First-principles data

Ga$_2$AlP$_2$N (No. 156) by r2SCAN+D3(BJ) => cell volume per atom 17 Å³/atom
ordered In$_{0.5}$Al$_{0.5}$Sb (No. 115), -2.25% biaxial strain in the (001) plane, other dimensions held by PET-MAD-S 1.6 (machine-learned potential) => min. optical phonon freq. at Γ (imag. as negative) 39.97 1/cm